GGA-PBEsol run on CuCoCr₄S₈ (#216), neutral point defect Cuᵢ, 28-atom host supercell (remark: doubtful) finished: electronic density of states near the Fermi level (within about 0.4 eV) = 0.388 states/eV per atom, spin polarisation of the electronic states near the Fermi level = 62.14 %, net magnetic moment of the simulation cell (spin only) = 17.05 μB, largest single-site spin moment (m_max) = 2.507 μB
r²SCAN run on ordered Hf₀.₅Ti₀.₅Cr₂ (#216), neutral point defect Hf(Ti), 24-atom host supercell finished: electronic density of states near the Fermi level (within about 0.4 eV) = 0.623 states/eV per atom
r²SCAN run on Ag6Au (Fmmm) finished: electronic density of states near the Fermi level (within about 0.4 eV) = 0.256 states/eV per atom
r²SCAN run on HfCuGe₂ (#129), point defect Y(Hf), substituted fraction x = 1/8 finished: electronic density of states near the Fermi level (within about 0.4 eV) = 0.366 states/eV per atom
AM05 run on WTi₂VC₄ (#166), point defect Zr(W), substituted fraction x = 1/4 finished: electronic density of states near the Fermi level (within about 0.4 eV) = 0.379 states/eV per atom
GGA-PBEsol run on CaMg₅Y₄ (#123) finished: electronic density of states near the Fermi level (within about 0.4 eV) = 1.003 states/eV per atom
r2SCAN+D3(BJ) run on Zr₂WMoS₈ (#6) finished: electronic density of states near the Fermi level (within about 0.4 eV) = 0.517 states/eV per atom
r2SCAN+D3(BJ) run on Hf₂Zr₃Se₇Te₃ (#1) finished: electronic density of states near the Fermi level (within about 0.4 eV) = 0.147 states/eV per atom
WC run on MAX-phase Ta₂GaC, point defect Zn(Ta), substituted fraction x = 1/16 finished: electronic density of states near the Fermi level (within about 0.4 eV) = 0.326 states/eV per atom
r²SCAN run on SrPt₂Zn₄ (#136) finished: electronic density of states near the Fermi level (within about 0.4 eV) = 0.271 states/eV per atom
r²SCAN run on Ag5ZnIn (P4/mmm), neutral Zn vacancy, 28-atom cell finished: electronic density of states near the Fermi level (within about 0.4 eV) = 0.322 states/eV per atom
r²SCAN run on Sr₅Pb₃F (#69), point defect N(F), substituted fraction x = 1/4 finished: electronic density of states near the Fermi level (within about 0.4 eV) = 0.632 states/eV per atom